r2SCAN+rVV10 run on Y4Sb2Te (I-42d), 121Sb Mössbauer spectrum finished: isomer shift against InSb (Sb) = 1.81 mm/s, quadrupole coupling (Sb) = -3.34 mm/s, field gradient Vzz (Sb) = 7.62 ×10²¹ V/m², field gradient's asymmetry (Sb) = 0.26
DFT-r2SCAN run on Ti₅Sb₃Se (P6₃/mcm, hexagonal), Mössbauer hyperfine parameters of 121Sb finished: isomer shift against InSb (Sb) = 1.70 mm/s, quadrupole coupling (Sb) = -7.06 mm/s, field gradient Vzz (Sb) = 16.1 ×10²¹ V/m², field gradient's asymmetry (Sb) = 0.07
r2SCAN+rVV10 run on SrSb (P6₃/mmc, hexagonal), Mössbauer hyperfine parameters of 121Sb finished: isomer shift against InSb (Sb) = 0.17 mm/s, quadrupole coupling (Sb) = -22.23 mm/s, field gradient Vzz (Sb) = 50.7 ×10²¹ V/m², field gradient's asymmetry (Sb) = 0.00
DFT-r2SCAN run on Ba2Pd4Sn3Sb (P-4m2), 121Sb Mössbauer spectrum finished: isomer shift against InSb (Sb) = 0.09 mm/s, quadrupole coupling (Sb) = 8.83 mm/s, field gradient Vzz (Sb) = -20.1 ×10²¹ V/m², field gradient's asymmetry (Sb) = 0.00
r2SCAN+rVV10 run on gray antimony (Sb), Mössbauer hyperfine parameters of 121Sb finished: isomer shift against InSb (Sb) = -2.62 mm/s, quadrupole coupling (Sb) = 2.61 mm/s, field gradient Vzz (Sb) = -5.95 ×10²¹ V/m², field gradient's asymmetry (Sb) = 0.00
r2SCAN+rVV10 run on RbYCu₂Sb₂ (P3̄m1, trigonal), Mössbauer hyperfine parameters of 121Sb finished: isomer shift against InSb (Sb) = 1.75 mm/s, quadrupole coupling (Sb) = 3.72 mm/s, field gradient Vzz (Sb) = -8.47 ×10²¹ V/m², field gradient's asymmetry (Sb) = 0.00
r2SCAN+rVV10 run on NaAg₂SbBr₈ (P2/m, monoclinic), Mössbauer hyperfine parameters of 121Sb finished: isomer shift against InSb (Sb) = -3.91 mm/s, quadrupole coupling (Sb) = -3.13 mm/s, field gradient Vzz (Sb) = 7.15 ×10²¹ V/m², field gradient's asymmetry (Sb) = 0.37
r2SCAN+rVV10 run on Sr₂SbAs₂ (P4/mbm, tetragonal), Mössbauer hyperfine parameters of 121Sb finished: isomer shift against InSb (Sb) = -3.13 mm/s, quadrupole coupling (Sb) = 14.61 mm/s, field gradient Vzz (Sb) = -33.3 ×10²¹ V/m², field gradient's asymmetry (Sb) = 0.00
DFT-r2SCAN run on LiMgSbO₄ (Imma, orthorhombic), Mössbauer hyperfine parameters of 121Sb finished: isomer shift against InSb (Sb) = 7.41 mm/s, quadrupole coupling (Sb) = 8.64 mm/s, field gradient Vzz (Sb) = -19.7 ×10²¹ V/m², field gradient's asymmetry (Sb) = 0.51
DFT-r2SCAN run on RaSbO₂Br (Cmcm, orthorhombic), Mössbauer hyperfine parameters of 121Sb finished: isomer shift against InSb (Sb) = -2.82 mm/s, quadrupole coupling (Sb) = 12.42 mm/s, field gradient Vzz (Sb) = -28.3 ×10²¹ V/m², field gradient's asymmetry (Sb) = 0.30
DFT-r2SCAN run on Zn₂CrSbO₆ (P2₁/m, monoclinic), Mössbauer hyperfine parameters of 121Sb finished: isomer shift against InSb (Sb) = 7.87 mm/s, quadrupole coupling (Sb) = -7.13 mm/s, field gradient Vzz (Sb) = 16.3 ×10²¹ V/m², field gradient's asymmetry (Sb) = 0.11
r2SCAN+rVV10 run on CsNa2SbS4 (I-42m), 121Sb Mössbauer spectrum finished: isomer shift against InSb (Sb) = 2.89 mm/s, quadrupole coupling (Sb) = -0.06 mm/s, field gradient Vzz (Sb) = 0.148 ×10²¹ V/m², field gradient's asymmetry (Sb) = 0.00